DFT results

Q: What does r²SCAN give for a C substitutional on O (CO) in α-Al2O3 (charge -1, C2 symmetry)?
A: The average distance between the defect C atom and 2 neighboring Al atoms is 1.880 angstrom and the net integrated spin magnetization is 1 μB.